Simulation summary

Task: estimate the SOGGA result for the (100) surface plane of ordered ZnS0.25Te0.75 [#121] (14.7 Å thick) (remark: doubtful: it includes the strain energy of another functional's geometry).
Answer: E_surf 0.70 J/m2